Calculated properties

1. Ag₂CdZrSe₂Te₂ in Fmm2, orthorhombic: HSE06 ΔHf -0.63 eV atom⁻¹
2. AuCu3O2 in P2: r2SCAN+rVV10 ΔHf -0.36 eV atom⁻¹
3. HfAg3S4 in P-43m: PBEsol+SOC (remark: doubtful: it includes the strain energy of another functional's geometry) ΔHf -0.50 eV atom⁻¹
4. half-Heusler ZrPdGe in F-43m: vdW-DF2 ΔHf -0.63 eV atom⁻¹
5. TiPdSi2 in Pmn21: rSCAN (remark: doubtful: it includes the strain energy of another functional's geometry) ΔHf -0.49 eV atom⁻¹
6. InGa₃BBi₅ in R3m, rhombohedral: PET-OMat-S (machine-learned potential) ΔHf 0.29 eV atom⁻¹
7. Sc₄Mo₂AsTe in Cmmm, orthorhombic: HSE06 ΔHf 0.23 eV atom⁻¹
8. ordered Cd₀.₈Mg₀.₂Se in I4̄m2, tetragonal: PBEsol ΔHf -0.70 eV atom⁻¹
9. VCr₂S₆ in P3̄1m, trigonal: rVV10 ΔHf -0.78 eV atom⁻¹
10. NiAl₂ in Fm3̄m, cubic: SOGGA ΔHf -0.39 eV atom⁻¹
11. Hf₂NbAg in P4/mmm, tetragonal: PBEsol ΔHf -0.03 eV atom⁻¹
12. CsRbTlInO₄ in P2/m, monoclinic: r2SCAN+D3(BJ) ΔHf -1.44 eV atom⁻¹